Nb3Br8 [P-3m1, No. 164] was studied in r2SCAN+D3(BJ), where its density of states N(E) averaged over approximately EF ± 0.4 eV equals 0.253 states/eV per atom.
Within rev-vdW-DF2, Ta4NiAl [P4/mcc, No. 124] is found to have a density of states N(E) averaged over approximately EF ± 0.4 eV of 0.763 states/eV per atom.
Within r²SCAN, Ag substituting for Ni in VNi [P4/nmm] (1 in 16) is found to have a density of states N(E) averaged over approximately EF ± 0.4 eV of 0.910 states/eV per atom.
Within rev-vdW-DF2, Hf2ScPt2Ag3 [Amm2] is found to have a density of states N(E) averaged over approximately EF ± 0.4 eV of 0.535 states/eV per atom.
A neutral La-on-Ca antisite in BaCa2LaAg4 [R-3m] (32-atom cell) was studied in r²SCAN, where its density of states N(E) averaged over approximately EF ± 0.4 eV equals 0.704 states/eV per atom.
Within AM05, TaAsSe [Immm, No. 71] is found to have a density of states N(E) averaged over approximately EF ± 0.4 eV of 0.524 states/eV per atom.
The point defect V_Nb[0] in NbIn [I4/mmm, No. 139] (24 atoms/cell) was studied in GGA-PBEsol, where its density of states N(E) averaged over approximately EF ± 0.4 eV equals 0.627 states/eV per atom.
The point defect Pb_Al (site 3 of 4) in TiCo2Ni3Al4 [P4mm, No. 99] (sublattice concentration 1/16) was studied in r2SCAN+rVV10+SOC, where its density of states N(E) averaged over approximately EF ± 0.4 eV equals 0.646 states/eV per atom.
Within DFT-LDA, Hf substituting for Ru in CsCl-type RuSi [Pm-3m] (1 in 16) is found to have a density of states N(E) averaged over approximately EF ± 0.4 eV of 0.345 states/eV per atom.
Within LAK, the point defect V_S[0] (next to 6 Mg) in MgSnS2 [Pmmm, No. 47] (24 atoms/cell) is found to have a density of states N(E) averaged over approximately EF ± 0.4 eV of 0.057 states/eV per atom.
Be15FeCu16 [Fm-3m, No. 225] was studied in HSE, where its density of states N(E) averaged over approximately EF ± 0.4 eV equals 0.239 states/eV per atom, its spin polarisation near the Fermi level equals -9.36 % and its largest on-site spin moment equals 3.142 Bohr magnetons.
Within rMS-RPBEl, NiB [Cmcm, No. 63] is found to have a density of states N(E) averaged over approximately EF ± 0.4 eV of 0.298 states/eV per atom.
Within r2SCAN+rVV10, NbWV2O8 [Cm, No. 8] is found to have a density of states N(E) averaged over approximately EF ± 0.4 eV of 0.268 states/eV per atom, a spin polarisation near the Fermi level of 88.16 % and a largest on-site spin moment of 1.717 Bohr magnetons.
Within r2SCAN+SOC, the point defect Pd_Cu in Cu3AsS4 [P-43m, No. 215] (x_Pd = 16.7%) is found to have a density of states N(E) averaged over approximately EF ± 0.4 eV of 0.401 states/eV per atom.
Ca2Ru2O7 [I41/amd, No. 141] was studied in HSE, where its density of states N(E) averaged over approximately EF ± 0.4 eV equals 0.447 states/eV per atom.
Sc2Zn3Si [Fmmm] was studied in rev-vdW-DF2, where its density of states N(E) averaged over approximately EF ± 0.4 eV equals 0.560 states/eV per atom.
Within HSE, Sb substituting for Ge in La3GeS2 [P-3m1] (1 in 4) is found to have a density of states N(E) averaged over approximately EF ± 0.4 eV of 0.319 states/eV per atom.
The point defect Al_Co (next to 6 Co, 3 Cu and 3 Ni) in Co4NiCu [R3, No. 146] (sublattice concentration 1/16) was studied in r2SCAN+rVV10, where its density of states N(E) averaged over approximately EF ± 0.4 eV equals 0.787 states/eV per atom, its spin polarisation near the Fermi level equals -64.18 % and its largest on-site spin moment equals 1.937 Bohr magnetons.
The point defect B_i[0] in Ba2Pd3AuSn4 [P-4m2, No. 115] (30 atoms/cell) was studied in HSE, where its density of states N(E) averaged over approximately EF ± 0.4 eV equals 0.408 states/eV per atom.
CaSi3 [I4/mmm, No. 139] was studied in r²SCAN, where its density of states N(E) averaged over approximately EF ± 0.4 eV equals 0.316 states/eV per atom.
The point defect Cd_Ca in SrCa2Zn2 [P4/mbm, No. 127] (x_Cd = 12.5%) was studied in HSE, where its density of states N(E) averaged over approximately EF ± 0.4 eV equals 0.606 states/eV per atom.
The point defect C_i[0] in CaLa4Te5 [I4/m, No. 87] (30 atoms/cell) was studied in GGA-PBEsol, where its density of states N(E) averaged over approximately EF ± 0.4 eV equals 0.490 states/eV per atom.
Ti2Ta5 [I4/mmm] was studied in HSE, where its density of states N(E) averaged over approximately EF ± 0.4 eV equals 1.244 states/eV per atom.
Hf2S [P63/mmc, No. 194] was studied in TM, where its density of states N(E) averaged over approximately EF ± 0.4 eV equals 0.453 states/eV per atom.
MgTiPd [P4/nmm, No. 129] was studied in HSE12s, where its density of states N(E) averaged over approximately EF ± 0.4 eV equals 0.493 states/eV per atom.
The point defect Rh_Pt in Pt2Sn3 [P63/mmc, No. 194] (x_Rh = 25%) was studied in vdW-DF-cx, where its density of states N(E) averaged over approximately EF ± 0.4 eV equals 0.350 states/eV per atom.
Within vdW-DF3-opt1, PtS2 [Pnnm, No. 58] is found to have a density of states N(E) averaged over approximately EF ± 0.4 eV of 0.521 states/eV per atom.
Within HISS, the point defect V_N[0] (site 3 of 4) in ordered Zr1.25Ti0.75N [Pmm2, No. 25] (36 atoms/cell) is found to have a density of states N(E) averaged over approximately EF ± 0.4 eV of 0.413 states/eV per atom.
Within r²SCAN, the point defect Zn_Al in IrCuAl2 [Fm-3m, No. 225] (sublattice concentration 1/16) is found to have a density of states N(E) averaged over approximately EF ± 0.4 eV of 0.353 states/eV per atom.
FeInGaO4 [Imma, No. 74] was studied in HSE, where its density of states N(E) averaged over approximately EF ± 0.4 eV equals 0.018 states/eV per atom and its largest on-site spin moment equals 3.604 Bohr magnetons.
The point defect Re_Ti in NiAs-type TiSe (sublattice concentration 1/18) was studied in HISS, where its density of states N(E) averaged over approximately EF ± 0.4 eV equals 0.399 states/eV per atom.
YAu2Ga2 [I4/mmm, No. 139] was studied in HSE, where its density of states N(E) averaged over approximately EF ± 0.4 eV equals 0.389 states/eV per atom.